Simulation summary

Calculations on Sn in solid solution in ScAl in Pm-3m (chemical potentials bounded by the elemental phases or spontaneous vacancy formation, competing compounds not considered) with RPBE on r²SCAN geometries (remark: the same calculation in r2SCAN missed its lab check; may not be converged with the cell's size; this route is in doubt) yield an activation energy for Sc-vacancy-mediated diffusion at equilibrium under Sc-rich conditions, referenced to the most stable site of 3.97 eV and an activation energy for Sc-vacancy-mediated diffusion at equilibrium under Al-rich conditions, referenced to the most stable site of 1.37 eV.